## Sr$_{4}$SnTe$_{5}$ in R-3m, #166
PBEsol0 results
theoretical E$_{g}$ (direct): 2.553 eV

## RbCaH$_{2}$F in P4/mmm, #123, ε_[100] = -0.8%, uniaxial
r2SCAN meta-GGA results
theoretical E$_{g}$ (direct): 3.553 eV

## Zr$_{2}$SiGeO$_{8}$ in I-4m2, #119, +2% equibiaxial strain in (110), other strain components zero
HSE06 hybrid DFT results
theoretical E$_{g}$ (direct): 6.424 eV

## ZrAs2O6F2 in P-3m1, at 8 GPa
TASK results
theoretical E$_{g}$ (direct): 5.342 eV

## Zn$_{6}$TiO$_{8}$ in Fm-3m, #225, ε_[111] = -1.5%, uniaxial
HSE06 hybrid DFT results
theoretical E$_{g}$ (direct): 3.326 eV

## scheelite-type ZrSiO$_{4}$
HSE06 hybrid DFT results
theoretical E$_{g}$ (direct): 6.142 eV

## LuIn3GaN5 in R3m
r2SCAN meta-GGA results
theoretical E$_{g}$ (direct): 0.607 eV

## Ba$_{2}$Te$_{2}$SeS in P1, #1, +1.2% equibiaxial strain in (001)
DSH+SOC results
theoretical E$_{g}$ (direct): 1.793 eV